Computed values

According to r²SCAN, the (110) surface of Co4CuGa5 [P4/mmm] (4.0 Å film) has a density of states within about 0.2 eV of the Fermi level of 0.378 states/eV per atom and a largest spin moment on one atom of 1.720 μB.

At the HISS level, a (001) film of LaPdIn2 (about 11 Å thick, with Cd for the outermost In) (remark: doubtful) shows a density of states within about 0.2 eV of the Fermi level of 0.547 states/eV per atom.

At the optB88-vdW level, a (010)-oriented surface of Sc₇Ge₂Te₂ [Imm2] (20.6 Å thick layer) shows a density of states within about 0.2 eV of the Fermi level of 1.099 states/eV per atom.

According to optPBE-vdW, a 2D sheet of TaSn₃S₈ [C2/m] (2 ML) has a density of states within about 0.2 eV of the Fermi level of 0.165 states/eV per atom.